DFT results

With DFT (r2SCAN), we obtain for triclinic SnV₁₆S₂₄ (space group P-1) an E_form of -1.21 eV atom⁻¹.
With r2SCAN+rVV10, we obtain for triclinic NaLiAl₃SbTe₄ (space group P1) an E_form of -0.64 eV atom⁻¹.